Task: estimate the r²SCAN+SOC result for a (10-10)-oriented trigonal Sn$_6$InCu$_3$Au$_2$ surface (#164) (d$_{slab}$ = 11.2 Å).
Answer: calculated band gap 0.00 eV

Task: estimate the r²SCAN+rVV10 result for a (100)-oriented tetragonal SnNi$_2$Zr$_2$ surface (#136) (d$_{slab}$ = 10.5 Å).
Answer: calculated band gap 0.00 eV